Calculations on SrCaAl2O5 (Cm) with SevenNet-0 (machine-learned potential) (remark: doubtful: the cell and its end members may not have kept one structure) yield an enthalpy of mixing ΔH_mix from the Ima2 end members Ca2Al2O5 and Sr2Al2O5 of 12.46 meV per atom.